Computed values

formula  space group  system  functional  remark  result
CaYS2  P4/mmm, tetragonal  -  DFT (LDA)  -  density of states within about 0.2 eV of the Fermi energy 0.274 states/eV per atom; average vF 8.273 10⁵ m/s; polycrystalline shear modulus in the Voigt-Reuss-Hill approximation 56.74 GPa; Young's modulus E in the Hill approximation 140.7 GPa; C11 159.1 GPa; C12 87.58 GPa
TaFeNi2  I4/mmm, tetragonal  -  DFT-PBEsol  -  density of states within about 0.4 eV of the Fermi energy 0.779 states/eV per atom; spin polarization around the Fermi energy -49.12 %; max. Γ phonon freq. (computed cell) 267.3 cm^-1; maximum site-projected spin moment 1.638 μ_B
Th2N2Se  P-3m1, trigonal  +2% uniaxial strain along [1-100]  DFT-PBEsol  -  lowest optical-branch frequency at the BZ center (negative for an imaginary mode) 98.50 cm^-1; mean electronic dielectric constant ε∞ 8.318; isotropically averaged refractive index n(λ → ∞) 2.884
LaAlSeS  Pm, monoclinic  +1.6% biaxial strain in the (001) plane  DFT-r2SCAN  without LO-TO splitting  highest-frequency Γ mode without LO–TO splitting 324 cm^-1
RbSrMgIn  F-43m, cubic  -  DFT-PBEsol  without LO-TO splitting  highest-frequency Γ mode without LO–TO splitting 133 cm^-1
pyrochlore La2Hf2O7  -  -  DFT-r2SCAN  -  E_form -3.8 eV atom⁻¹
PdNiBr6  R-3, rhombohedral  -  revTPSS  not the ground state  magnetization M 0.2 Bohr magnetons per atom
HgP2  Pna2_1, orthorhombic  -  DFT-PBEsol  without LO-TO splitting  highest-frequency Γ mode without LO–TO splitting 457 cm^-1
MgPbCdCuTe4  P2/m, monoclinic  -  DFT-PBEsol  -  E_form -0.2 eV atom⁻¹
ScHfRhZn  P4mm, tetragonal  -  PET-OMAD-S (machine-learned potential)  -  atomic volume 17 Å^3/atom
Sc2TiSiC  P4/mmm, tetragonal  -  DFT-HSE06  -  density of states within about 0.2 eV of the Fermi energy 0.515 states/eV per atom; polycrystalline shear modulus in the Voigt-Reuss-Hill approximation 98.98 GPa; Young's modulus E in the Hill approximation 238.0 GPa; C11 289.9 GPa; C12 28.83 GPa; C13 59.74 GPa
FeGa2Si  P63/mmc  -1.2% biaxial strain in the (0001) plane  vdW-DF3-opt1  -  atomic volume 13 Å^3/atom
Sn2Pb2S2TeSe  Pm  -  rVV10  -  electron band mass 0.23 m_e
AlNbO4  I4_1md, tetragonal  +1.5% shear strain between [001] and [100]  DFT-HSE06  -  lowest optical-branch frequency at the BZ center (negative for an imaginary mode) 81.73 cm^-1
RbLi2BiBr3Cl3  P1, triclinic  +1% biaxial strain in the (100) plane  PET-MAD-S 1.6 (machine-learned potential)  -  atomic volume 33 Å^3/atom
AuAlSiSe4  I-4  -  vdW-DF3-opt1  -  bulk modulus B 45 GPa